DFT results

compound & method & result \\
\hline
Si (001) contacted by LaZn$_{4}$ & r2SCAN & interfacial energy σ 0.53 J/m^2 \\
cubic GaP (110) on top of tetragonal CuInS$_{2}$ (110) & HSE06 & VBO (GaP − CuInS$_{2}$) 0.00 eV \\